Simulation summary

Within ωB97X-D3(BJ), gaseous YCl2(NCO)⁺ (doublet, cation of: dichloro(isocyanato)yttrium) is found to have a shortest Y-Cl distance (center to ligand) of 2.357 Å, a longest Y-Cl distance (center to ligand) of 2.443 Å, a Y-N distance of 2.224 Å, a Cl-Y-Cl angle of 117 degrees, a smallest Cl-Y-N angle of 68 degrees and a largest Cl-Y-N angle of 114 degrees. gaseous YCl3(NHMe2)⁻ (doublet, anion of: trichloro(dimethylamine)yttrium) was studied in ωB97X-D3(BJ), where its shortest Y-Cl distance (center to ligand) equals 2.526 Å, its longest Y-Cl distance (center to ligand) equals 2.555 Å, its Y-N distance equals 2.555 Å, its smallest Cl-Y-Cl angle equals 103 degrees, its largest Cl-Y-Cl angle equals 127 degrees and its smallest Cl-Y-N angle equals 78 degrees.